Computed values

With MS-B86bl, we obtain for GaP (P63/mmc) a calculated electronic band gap of 0.00 eV. In experiments on GaP (cubic, F-43m), the band gap is 2.26 eV (300 K).
Calculations on MgBe$_3$Se$_4$ (P6$_3$mc, No. 186) with HSE yield a calculated electronic band gap of 4.16 eV.
Calculations on MgTiRhGa (F$\bar{4}$3m, No. 216) with HSE yield a calculated electronic band gap of 1.14 eV.
With HSE, we obtain for LuTiSi (P4/nmm, No. 129) (in the LuTiGe lattice) a calculated electronic band gap of 0.00 eV.
With HSE, we obtain for Cu$_2$HgGeS$_2$Se$_2$ (C2, No. 5) a calculated electronic band gap of 0.83 eV.
With evGW@r2SCAN, we obtain for R-Nb2O5 (C2/m) (+2% uniaxial strain along [010]) a calculated electronic band gap of 4.34 eV. When unstrained Nb2O5 (phase not stated) is measured, the band gap is 3.4 eV (approximate).
Calculations on AuPS$_2$ (Cm, No. 8) with HSE06+D3(BJ) yield a calculated electronic band gap of 1.02 eV.
Calculations on AlNbO$_4$ (Pnc2, No. 30) with r²SCAN yield a calculated electronic band gap of 3.55 eV.
With PBEsol+SOC, we obtain for Zr$_3$CoNi$_2$Al$_3$ (P$\bar{6}$2m, No. 189) a calculated electronic band gap of 0.00 eV.
Calculations on bixbyite In$_2$O$_3$ (biaxially strained by +2.4% in the (001) plane) with HSE yield a calculated electronic band gap of 2.40 eV. In the lab, unstrained In2O3 (cubic bixbyite, Ia-3) shows a band gap of 2.9 eV (indirect).
With r2SCANh, we obtain for HfSSe (P3m1, No. 156) (pressure: 0.5 GPa) a calculated electronic band gap of 1.16 eV.
With PBEsol+D3(BJ), we obtain for AuCuGa2Se4 (I-4) a calculated electronic band gap of 0.00 eV.
Calculations on Hg$_2$Mn$_3$S$_2$Te$_3$ (R3m, No. 160) with LDA (remark: not the ground state) yield a calculated electronic band gap of 0.00 eV.
With DD-r2SCANH, we obtain for ordered Mo$_{0.75}$W$_{0.25}$O$_3$ (Cm, No. 8) (pressure: 2 GPa) a calculated electronic band gap of 2.86 eV.
Calculations on Na$_2$InYIBr$_5$ (P1, No. 1) with mBEEF yield a calculated electronic band gap of 3.58 eV.
Calculations on RbZnAs (P$\bar{6}$m2, No. 187) with WC (remark: doubtful: the gap is so narrow that the bands may be crossed or inverted) yield a calculated electronic band gap of 0.10 eV.
With GGA-PBEsol, we obtain for Pd$_4$NiAu (P4/mmm, No. 123) a calculated electronic band gap of 0.00 eV.
With GGA-PBEsol, we obtain for TaMo$_2$N$_3$ (Amm2, No. 38) a calculated electronic band gap of 0.00 eV.
With r²SCAN, we obtain for SnGe (P63mc) (+1% uniaxial strain along [0001], other dimensions held) a calculated electronic band gap of 0.00 eV.
With N12-SX, we obtain for InZr2Ti (P4/mmm) a calculated electronic band gap of 0.00 eV.
Calculations on HfPtS$_3$Se (Cm, No. 8) with DSH yield a calculated electronic band gap of 1.14 eV.
With GGA-PBEsol, we obtain for SnP3 (R-3m) a calculated electronic band gap of 0.00 eV.
Calculations on TaMnCoAl (F-43m) (at 3 GPa) with GW (G0W0@HSE06) yield a calculated electronic band gap of 0.71 eV.
With HSE, we obtain for ScAlN2 (P4/nmm) (at 4.5 GPa) a calculated electronic band gap of 1.24 eV.